Computed values

| crystal | symmetry | case | theory | result |
|---|---|---|---|---|
| TiZrN2 | P-6m2 | - | MS-PBEl | electronic density of states near the Fermi level (within about 0.2 eV) 0.284 states/eV per atom; average Fermi velocity 4.210 10⁵ m/s |
| In$_{2}$SnBr$_{4}$ | C2/m, no. 12 | - | DFT-PBEsol | crystallographic density D$_{x}$ 4.293 g/cm3; average distance from each atom to its closest neighbor 3.002 Å; unit cell dimension a 16.25 Å; cell length b 4.248 Å; c-axis lattice parameter 8.651 Å; conventional-cell β 120.1 degrees |
| aluminum diboride (AlB$_{2}$) | P6/mmm, no. 191 | uniaxially strained by -1% along [1$\bar{1}$00] | GW (G0W0@PBEsol) | electronic density of states near the Fermi level (within about 0.2 eV) 0.118 states/eV per atom |
| ordered GaTe$_{0.5}$S$_{0.5}$ | P$\bar{3}$m1, no. 164 | uniaxially strained by -1.6% along [1$\bar{1}$00] | rev-vdW-DF2 | strain energy per atom 1.511 meV atom⁻¹; longitudinal stress in uniaxial tension (+) or compression (−) -1.164 GPa |
| C2H3P | Cmc21 | at 1.5 GPa | r2SCAN+D3(BJ) | calculated lowest direct band-gap energy E$_{dir}$ 3.275 eV |
| Fe2Pd3Pt2Ni | Amm2 | - | EAM (force field) | volume 13 Å³ per atom |
| Li$_{5}$AgSe$_{4}$ | C2/m, no. 12 | - | SevenNet-l3i5 (machine-learned potential) | bulk elastic modulus 26 GPa |
| Sc$_{4}$PtCu$_{2}$Ga | R$\bar{3}$m, no. 166 | - | HSE12s | calculated E$_{g}$ 0.0 eV |